{"compound": "AlAs:Se (F-43m, [Se] = 1.4×10²¹ cm⁻³, 6.25% of the As sublattice)", "system": "periodic array of neutral dopants, at the undoped r2SCAN lattice, no spin-orbit coupling", "method": "HSE06 on r2SCAN geometries", "remark": "this method missed its lab check", "calculated change in the band gap on doping (between the host-like band edges) [eV]": 0.007}
{"compound": "tungsten-doped c-SrTiO₃ (Pm-3m) (W on 6.25% of Ti sites, 1.0×10²¹ W atoms per cm³)", "system": "periodic array of neutral dopants, at the undoped r2SCAN lattice, no spin-orbit coupling", "method": "r²SCAN", "remark": "the same calculation in HSE06 missed its lab check", "calculated change in the band gap on doping (between the host-like band edges) [eV]": 0.068}
{"compound": "AlAs:Te (F-43m, [Te] = 1.4×10²¹ cm⁻³, 6.25% of the As sublattice)", "system": "periodic array of neutral dopants, at the undoped r2SCAN lattice, no spin-orbit coupling", "method": "r²SCAN", "remark": "the same calculation in HSE06 missed its lab check", "calculated change in the band gap on doping (between the host-like band edges) [eV]": 0.007}
{"compound": "2H-MoSe₂ (P63/mmc) substitutionally doped with antimony to 6.7×10²⁰ cm⁻³ (2.08% of the selenium sites)", "system": "bulk layered crystal, periodic array of neutral dopants, at the undoped r2SCAN+rVV10 lattice, no spin-orbit coupling", "method": "TASK on r2SCAN+rVV10 geometries", "remark": "the same calculation in HSE06 missed its lab check", "calculated change in the band gap on doping (between the host-like band edges) [eV]": -0.057}